Calculated properties

La-Cu-Al compound LaCuAl3 (I4mm)
functional: r²SCAN
formation energy: -0.5 eV per atom

Sr-Mg-Ga compound SrMg4Ga2 (Cmmm), (041)-oriented surface
functional: r²SCAN
work function: 3.4 eV

Li-Cd compound Li3Cd (I4/mmm)
functional: r²SCAN
density: 3.01 g/cm³
energy above competing phases: -2 meV/atom
cohesive energy: 1.62 eV/atom
states at Fermi level: 0.37 per eV per atom

LuB2C2 (P4/mbm)
functional: r²SCAN
magnetic moment: 0.0 μB per atom

Mg-W-Ir compound MgWIr2 (P4/mmm)
functional: r²SCAN
formation energy: -0.4 eV per atom

1T-titanium disulfide
functional: r2SCAN+rVV10
density: 3.22 g/cm³
energy above competing phases: -28 meV/atom
cohesive energy: 5.19 eV/atom
expt.: density = 3.242 g/cm³ (CdI2 type, single crystal, measured density), cohesive energy = 4.94 eV per atom (heats of formation)

AlCuSeS (I2_12_12_1)
functional: r²SCAN
density: 4.21 g/cm³
energy above competing phases: 9 meV/atom
cohesive energy: 4.10 eV/atom

Pr-Zr-Ir compound PrZrIr (P4/nmm)
functional: r²SCAN
formation energy: -0.7 eV per atom